aqueous cleavage of the Si-Ge bond of Si(OH)-Ge at a corner of a ten-atom cage cut from silicon and capped with H, as on a (111) face, with Si elsewhere (a cluster model of SiGe) by OH⁻, with 3 extra explicit water molecules and 1 M etchant, via an associative route other than the lowest route identified by LC-ωPBE-D3(BJ)/SMD//B3LYP-D4 (remark: this method missed its lab check; ωB97M-V's barriers for Ge and SiGe are far above those from measured etch rates) -> Gibbs energy barrier at 25 °C (largest rise from the reactants or any minimum reached first) 65.8 kJ/mol
Hf1 O4 Si1 (I4₁/amd), H–F defect pair (Hᵢ–F_O), charge -1, spin 1/2, about C1 symmetry, nucleus: Si with 4 O at 1.62 to 1.63 Å, 2.98 Å from the atom with the most spin by hybrid DFT (HSE06) (remark: this charge is never the stable one; the isotropic part lacks core polarization) -> isotropic ²⁹Si hyperfine coupling a -8.52 MHz, axial ²⁹Si hyperfine coupling b (A∥ = a + 2b) -0.36 MHz
Hf1 O4 Zr1 (P1̄), Co substituting for Hf (Co_Hf), ordered phase of the alloy by DD-RSH-CAM (remark: this charge state isn't settled) -> distance from the Co atom to its nearest neighbour, O (charge +3) 1.77 Å, displacement of the Co atom from the lattice site (charge +3) 0.63 Å
CH₃CH₂I* on Mo(110) at an EtCp precoverage of 2.3 nm⁻², slab area 1.75 × 10⁻¹⁴ cm² per cell by r2SCAN+rVV10//rev-vdW-DF2 (remark: the same calculation in rev-vdW-DF2 missed its lab check on clean surfaces) -> adsorption energy (negative if bound) -0.90 eV
amorphous oxide with a metal composition of In:Ga:Zn = 1:2:1, Ga atom (bonded to 4 O; 3.65 Å from the defect) at an O vacancy (charge +2; the missing O was bonded to 1 In, 1 Ga and 1 Zn; nearest metals Zn at 2.5 Å, In at 2.8 Å, Ga at 2.9 Å, Ga at 3.2 Å and Zn at 3.3 Å) by LAK on r2SCAN geometries (remark: such values missed their lab check; a learned potential made the glass; the sign means little, as η is near 1) -> quadrupole coupling C_Q of ⁷¹Ga 25.6 MHz
Al7 In1 N8 (Cm), Pd substituting for In (Pd_In), ordered phase of the alloy by DD-RSH-CAM -> highest stable charge 2 e
MgAl₂O₄ spinel (Fd3̄m), Pt substituting for Mg (Pt_Mg) by DD-RSH-CAM -> zero phonon line (electron capture at charge +1) 5.10 eV, relaxation energy (electron capture at charge +1) 1.17 eV, mean phonon energy (electron capture at charge +1) 93 meV, lower bound on the Huang Rhys factor (electron capture at charge +1) 12.6, classical barrier to nonradiative capture (electron capture at charge +1) 3.29 eV, emission peak if radiative (electron capture at charge +1) 3.92 eV
WCl₅(ads) → WCl₄(ads) + Cl(ads) on Si-terminated tetragonal WSi₂(112), N(CH₃)₂-precovered at 3.2 nm⁻², slab area 1.24 × 10⁻¹⁴ cm² per cell by harmonic transition-state theory on optB88-vdW//rev-vdW-DF2 (remark: the same calculation in rev-vdW-DF2 missed its lab check on clean surfaces' barriers; only an estimate, as no saddle converged; may be too fast, as any rise to the separated fragments isn't counted) -> log10 of the forward rate constant in s⁻¹ (200 °C) 10.6, log10 of the forward rate constant in s⁻¹ (300 °C) 10.9, log10 of the forward rate constant in s⁻¹ (400 °C) 11.1, log10 of the reaction probability per collision from the gas (300 °C, if the layer doesn't block it) 0.0
LaF3(0001), ligand transfer F* + NbCl5 → Cl* + NbFCl4, which hands Cl to a top La atom (originally bonded to 9 F), 1.33 nm² cell by transition-state theory on HSE06-D3(BJ)//r2SCAN+rVV10 (remark: r2SCAN+rVV10 missed its lab check on barriers; a higher saddle may lie on the way; a lower path may exist; the products lie above the transition state) -> log10 of the rate constant of crossing the barrier in s⁻¹ (from the adsorbed state, 150 °C) 0.7, log10 of the rate constant of crossing the barrier in s⁻¹ (from the adsorbed state, 250 °C) 2.8, log10 of the rate constant of crossing the barrier in s⁻¹ (from the adsorbed state, 350 °C) 4.2
CH₂CH₂NCH₂(a) → CH₂CHNCH₂(a) + H(a) on the Al-terminated (101̄1) face of Ni₂Al₃ by rev-vdW-DF2 -> C-H distance in the transition state (breaking bond) 1.55 Å, magnitude of the transition state's imaginary frequency (rigid slab) 753 cm-1, net Bader charge on the adsorbate in the transition state -2.18 e, zero-point correction to the forward barrier -0.13 eV
O1 Zn1, Li–Al defect pair (Li_Zn–Al_Zn), charge 0, Cs symmetry, atom: the defect's Li, with 4 O as neighbours by DFT (r2SCAN) -> single-atom (Einstein) wavenumber (stiffest axis, with all other atoms held) 462 cm-1, single-atom (Einstein) wavenumber (middle axis, with all other atoms held) 452 cm-1, single-atom (Einstein) wavenumber (softest axis, with all other atoms held) 376 cm-1
CO2 adsorbed on bare β-Si3N4(0001), coverage 0.67 per nm², intact by rev-vdW-DF2//r2SCAN+rVV10 (remark: not checked against measurements; the surface is metastable, as it has a lower form) -> adsorption energy (negative if bound) -3.32 eV